Task: estimate the DFT (r2SCAN) result for Sc<sub>4</sub>HfIn<sub>5</sub> intermetallic (P4/mmm).
Answer: electron occupation of the 3d subshell per scandium atom 1.9, mean energy of the filled scandium 3d states measured from the Fermi level -1.42 eV, electron occupation of the 5d subshell per hafnium atom 3.1, mean energy of the filled hafnium 5d states measured from the Fermi level -1.78 eV, electron occupation of the 5s subshell per indium atom 1.1 and mean energy of the filled indium 5s states measured from the Fermi level -6.01 eV

Q: What does DFT (r2SCAN) give for Sc<sub>3</sub>ZrIn<sub>4</sub> intermetallic (Pmma)?
A: The electron occupation of the 5p subshell per indium atom is 2.4 and the mean energy of the filled indium 5p states measured from the Fermi level is -2.67 eV.

Task: estimate the DFT (r2SCAN) result for Pd7BiP2 (I4/mmm).
Answer: electron occupation of the 4d subshell per palladium atom 9.2, mean energy of the filled palladium 4d states measured from the Fermi level -3.40 eV, electron occupation of the 6s subshell per bismuth atom 1.8, mean energy of the filled bismuth 6s states measured from the Fermi level -11.22 eV, electron occupation of the 6p subshell per bismuth atom 3.1 and mean energy of the filled bismuth 6p states measured from the Fermi level -4.21 eV

Task: estimate the DFT (r2SCAN) result for La<sub>11</sub>Rh<sub>4</sub>Ga<sub>9</sub> intermetallic (Cmmm).
Answer: electron occupation of the 5d subshell per lanthanum atom 2.2, mean energy of the filled lanthanum 5d states measured from the Fermi level -2.07 eV, electron occupation of the 4f subshell per lanthanum atom 0.2, mean energy of the filled lanthanum 4f states measured from the Fermi level -1.43 eV, electron occupation of the 4d subshell per rhodium atom 8.3 and mean energy of the filled rhodium 4d states measured from the Fermi level -2.49 eV

Q: What does DFT (r2SCAN) give for the barium iridium oxide BaIrO<sub>3</sub> (P6<sub>3</sub>mc)?
A: The electron occupation of the 5p subshell per barium atom is 5.9, the mean energy of the filled barium 5p states measured from the Fermi level is -12.41 eV, the electron occupation of the 5d subshell per iridium atom is 6.7, the mean energy of the filled iridium 5d states measured from the Fermi level is -3.99 eV, the electron occupation of the 2p subshell per oxygen atom is 4.9 and the mean energy of the filled oxygen 2p states measured from the Fermi level is -4.14 eV.

Q: What does r²SCAN+rVV10 give for Al<sub>4</sub>SbAs<sub>3</sub> (P-43m)?
A: The electron occupation of the 3p subshell per aluminum atom is 1.8, the electron occupation of the 5s subshell per antimony atom is 1.4, the VBM-referenced center of mass of the occupied Sb 5s partial DOS is -9.18 eV, the electron occupation of the 5p subshell per antimony atom is 3.7, the VBM-referenced center of mass of the occupied Sb 5p partial DOS is -2.21 eV and the electron occupation of the 4s subshell per arsenic atom is 1.4.

Task: estimate the DFT (r2SCAN) result for the neodymium palladium germanide NdPd₂Ge (Pnma).
Answer: electron occupation of the 5d subshell per neodymium atom 2.1, mean energy of the filled neodymium 5d states measured from the Fermi level -2.77 eV, electron occupation of the 4d subshell per palladium atom 9.3, mean energy of the filled palladium 4d states measured from the Fermi level -3.44 eV, electron occupation of the 4s subshell per germanium atom 1.4 and mean energy of the filled germanium 4s states measured from the Fermi level -9.28 eV

Task: estimate the DFT (r2SCAN) result for YRu<sub>2</sub>Ga<sub>3</sub> intermetallic (Cmcm).
Answer: electron occupation of the 4p subshell per gallium atom 2.1 and mean energy of the filled gallium 4p states measured from the Fermi level -3.27 eV

Q: What does r²SCAN+rVV10 give for C<sub>10</sub>H<sub>12</sub>I<sub>2</sub>N<sub>2</sub> (P-1)?
A: The electron occupation of the 5p subshell per iodine atom is 5.7 and the VBM-referenced center of mass of the occupied I 5p partial DOS is -0.66 eV.

Task: estimate the DFT (r2SCAN) result for Ag<sub>2</sub>Sn<sub>2</sub>Bi intermetallic (P4/mbm).
Answer: electron occupation of the 4d subshell per silver atom 9.8, mean energy of the filled silver 4d states measured from the Fermi level -5.22 eV, electron occupation of the 5s subshell per tin atom 1.8, mean energy of the filled tin 5s states measured from the Fermi level -6.81 eV, electron occupation of the 5p subshell per tin atom 2.6 and mean energy of the filled tin 5p states measured from the Fermi level -3.22 eV

Q: What does DFT (r2SCAN) give for the yttrium platinum gallium boride Y<sub>2</sub>Pt<sub>6</sub>GaB (R-3m)?
A: The electron occupation of the 4p subshell per gallium atom is 2.4, the mean energy of the filled gallium 4p states measured from the Fermi level is -4.16 eV, the electron occupation of the 2p subshell per boron atom is 2.7 and the mean energy of the filled boron 2p states measured from the Fermi level is -5.51 eV.

Q: What does r²SCAN+rVV10 give for the cobalt palladium telluride Co<sub>2</sub>PdTe<sub>3</sub> (P2<sub>1</sub>/m)?
A: The electron occupation of the 5p subshell per tellurium atom is 4.3 and the mean energy of the filled tellurium 5p states measured from the Fermi level is -3.46 eV.

Q: What does DFT (r2SCAN) give for the yttrium iron platinum germanide Y<sub>2</sub>FePt<sub>3</sub>Ge<sub>4</sub> (P-4m2)?
A: The electron occupation of the 4d subshell per yttrium atom is 2.0, the mean energy of the filled yttrium 4d states measured from the Fermi level is -2.78 eV, the electron occupation of the 3d subshell per iron atom is 6.7, the mean energy of the filled iron 3d states measured from the Fermi level is -2.81 eV, the electron occupation of the 5d subshell per platinum atom is 9.0 and the mean energy of the filled platinum 5d states measured from the Fermi level is -4.17 eV.

Q: What does DFT (r2SCAN) give for the strontium phosphide SrP<sub>5</sub> (Pnma)?
A: The electron occupation of the 3p subshell per phosphorus atom is 3.6 and the mean energy of the filled phosphorus 3p states measured from the Fermi level is -4.71 eV.

Q: What does DFT (r2SCAN) give for the hafnium titanium germanide HfTi<sub>2</sub>Ge (Cmcm)?
A: The electron occupation of the 4p subshell per germanium atom is 3.2 and the mean energy of the filled germanium 4p states measured from the Fermi level is -2.94 eV.

Task: estimate the DFT (r2SCAN) result for Ba<sub>2</sub>Cu<sub>4</sub>Sb<sub>3</sub>As (P-4m2).
Answer: electron occupation of the 5p subshell per antimony atom 4.2, mean energy of the filled antimony 5p states measured from the Fermi level -2.81 eV, electron occupation of the 4s subshell per arsenic atom 1.9, mean energy of the filled arsenic 4s states measured from the Fermi level -10.70 eV, electron occupation of the 4p subshell per arsenic atom 4.0 and mean energy of the filled arsenic 4p states measured from the Fermi level -3.04 eV